Calculated properties

r²SCAN gives O-deficient site (V_O) with 2 F added, close to the a-HfO₂/a-InGa₃Zn₂O₈ interface (0.7 Å from interface 1 on the amorphous InGa₃Zn₂O₈ side) (remark: one site in one model; a nearby site is lower; a lower state of another sort isn't counted; a lower structure may be missing; not checked against measurements) a binding energy (positive if bound) relative to 2 free F atoms (Fermi level at the VBM of amorphous InGa3Zn2O8) of 5.22 eV, a binding energy (positive if bound) relative to 2 free F atoms (Fermi level at mid-gap of amorphous InGa3Zn2O8) of 6.93 eV and a binding energy (positive if bound) relative to 2 free F atoms (Fermi level at the CBM of amorphous InGa3Zn2O8) of 8.64 eV.
HSE gives O-deficient site (V_O) with 2 F added, close to the a-Al₂O₃/a-In₃GaZn₂O₈ interface (6.7 Å from interface 2 on the amorphous In₃GaZn₂O₈ side) (remark: one site in one model; the defect moves or rebonds away from this site; a lower structure may be missing; not checked against measurements) a binding energy (positive if bound) relative to 2 free F atoms (Fermi level at the VBM of amorphous In3GaZn2O8) of 2.76 eV, a binding energy (positive if bound) relative to 2 free F atoms (Fermi level at mid-gap of amorphous In3GaZn2O8) of 5.02 eV and a binding energy (positive if bound) relative to 2 free F atoms (Fermi level at the CBM of amorphous In3GaZn2O8) of 7.29 eV.
HSE predicts that O-deficient site (V_O) with 2 F added, close to the a-SiO₂/a-InGaZnO₄ interface (0.8 Å from interface 1 on the amorphous InGaZnO₄ side) (remark: one site in one model; a lower structure may be missing; not checked against measurements) has a binding energy (positive if bound) relative to 2 free F atoms (Fermi level at mid-gap of amorphous InGaZnO4) of 6.59 eV and a binding energy (positive if bound) relative to 2 free F atoms (Fermi level at the CBM of amorphous InGaZnO4) of 9.21 eV.
HSE gives O-deficient site (V_O) with 2 F added, close to the a-HfO₂/a-InGaZn₄O₇ interface (0.6 Å from interface 1 on the amorphous InGaZn₄O₇ side) (remark: one site in one model; a nearby site is lower; a lower state of another sort isn't counted; includes a wider rearrangement of the stack; a lower structure may be missing; not checked against measurements) a binding energy (positive if bound) relative to 2 free F atoms (Fermi level at the VBM of amorphous InGaZn4O7) of 4.09 eV, a binding energy (positive if bound) relative to 2 free F atoms (Fermi level at mid-gap of amorphous InGaZn4O7) of 6.56 eV and a binding energy (positive if bound) relative to 2 free F atoms (Fermi level at the CBM of amorphous InGaZn4O7) of 9.04 eV.
HSE gives O-deficient site (V_O) with 2 F added, close to the a-HfO₂/a-In₂O₃ interface (1.0 Å from interface 1 on the amorphous HfO₂ side) (remark: one site in one model; not checked against measurements) a binding energy (positive if bound) relative to 2 free F atoms (charge 0 before and after) of 10.59 eV.
HISS gives O-deficient site (V_O) with 2 F added, close to the a-Al₂O₃/a-InGaZnO₄ interface (2.0 Å from interface 1 on the amorphous Al₂O₃ side) (remark: one site in one model; not checked against measurements) a binding energy (positive if bound) relative to 2 free F atoms (charge 0 before and after) of 10.70 eV.
r2SCAN+rVV10 predicts that an S vacancy with added 2 F near the interface of amorphous SiO2 on monolayer MoS2 (1.5 Å inside the MoS₂ monolayer, measured from interface 1) (remark: one site in one model; a nearby site is lower; a lower state of another sort isn't counted; not checked against measurements) has a binding energy (positive if bound) relative to 2 free F atoms (charge 0 before and after) of 7.42 eV and a binding energy (positive if bound) relative to 2 free F atoms (Fermi level at the VBM of monolayer MoS2) of 7.42 eV.
r²SCAN gives an O vacancy with added 2 F near the interface of amorphous Al2O3 on bixbyite In2O3(001) (1.9 Å into the amorphous Al2O3 from interface 1) (remark: one site in one model; includes a wider rearrangement of the stack; a lower structure may be missing; not checked against measurements) a binding energy (positive if bound) relative to 2 free F atoms (Fermi level at the VBM of bixbyite In2O3) of 5.19 eV, a binding energy (positive if bound) relative to 2 free F atoms (Fermi level at mid-gap of bixbyite In2O3) of 6.85 eV and a binding energy (positive if bound) relative to 2 free F atoms (Fermi level at the CBM of bixbyite In2O3) of 8.52 eV.